Computed values

When PdAu4 in Immm, No. 71 is calculated with PET-OMAD-S (machine-learned potential), the enthalpy of formation is -0.1 eV atom⁻¹. We ran vdW-DF-C09 on BaCu2InSe3S in Cm, No. 8 and found that its near-Fermi-level density of states (DOS, window half-width ≈ 0.2 eV) is 0.392 states/eV per atom. When KBa2BiO5 in Immm, No. 71 (-1.5% (010) biaxial strain, out-of-plane dimension fixed) is calculated with DD-RSH-CAM, the calculated Eg is 4.7 eV. When Nb3MoAl2C2 in P3m1, No. 156 is calculated with rMGGAC, the calculated Eg is 0.0 eV.